According to rev-vdW-DF2, the elementary step Ru(PF2)(PF3)2* + * → Ru(PF2)(PF3)* + PF3* on Ru(0001) (remark: this method missed its lab check; an earlier saddle may be higher) has an activation barrier from the adsorbed reactant of 0.37 eV.